Calculated properties

Task: estimate the r²SCAN result for NaAl2OF5 (space group P4/mmm).
Answer: density 3.23 g/cm³, ΔE vs. competing phases 94 meV per atom and cohesive energy 5.22 eV/atom

Q: What does r²SCAN give for SnTaK3As4 (space group P21)?
A: The density is 3.97 g/cm³, the ΔE vs. competing phases is 78 meV per atom and the cohesive energy is 3.31 eV/atom.

Task: estimate the r²SCAN result for CaMgPb (space group F-43m).
Answer: density 4.85 g/cm³ and cohesive energy 2.70 eV/atom

Q: What does optB86b-vdW give for Hg4Se3S (space group Pm)?
A: The density is 8.32 g/cm³ and the ΔE vs. competing phases is 43 meV per atom.

Q: What does r²SCAN give for CoLaPH (space group P4/nmm)?
A: The density is 6.26 g/cm³, the ΔE vs. competing phases is -17 meV per atom, the cohesive energy is 4.59 eV/atom and the N(EF) is 0.41 per eV per atom.

Task: estimate the r²SCAN result for Pd3Pb2S2 (space group Pmmn).
Answer: density 9.04 g/cm³, ΔE vs. competing phases -20 meV per atom, cohesive energy 3.90 eV/atom and N(EF) 0.20 per eV per atom
Experimentally, Pd3Pb2S2 (laflammeite, monoclinic) has a density of 9.41 g/cm³ (natural mineral, calculated from X-ray cell).

Task: estimate the r²SCAN result for RbBe2(BO3)F2 (space group R32).
Answer: density 2.96 g/cm³, ΔE vs. competing phases -31 meV per atom and cohesive energy 5.80 eV/atom

Q: What does r²SCAN give for Cd4RbS4Cl (space group P3m1)?
A: The density is 4.29 g/cm³, the ΔE vs. competing phases is 54 meV per atom and the cohesive energy is 2.84 eV/atom.

Task: estimate the r2SCAN+rVV10 result for beryllium diboride (BeB2) (space group F-43m).
Answer: density 2.55 g/cm³, ΔE vs. competing phases 91 meV per atom and cohesive energy 5.51 eV/atom
Measurements on BeB2 (phase not stated) find a density of 2.42 g/cm³ (pycnometry).

Q: What does r²SCAN give for Pb3Ir9La2B4 (space group P6/mmm)?
A: The density is 15.08 g/cm³, the ΔE vs. competing phases is 45 meV per atom, the cohesive energy is 6.29 eV/atom and the N(EF) is 0.40 per eV per atom.

Task: estimate the r²SCAN result for CdPbNa2S4 (space group I-4).
Answer: density 3.71 g/cm³, ΔE vs. competing phases 76 meV per atom and cohesive energy 3.03 eV/atom

Q: What does r2SCAN+rVV10 give for SnGa2BaSe6 (space group P1)?
A: The density is 5.22 g/cm³, the ΔE vs. competing phases is 25 meV per atom and the cohesive energy is 3.80 eV/atom.
In experiments on SnGa2BaSe6 (trigonal, R3), the density is 5.253 g/cm³ (153 K, calculated from X-ray cell).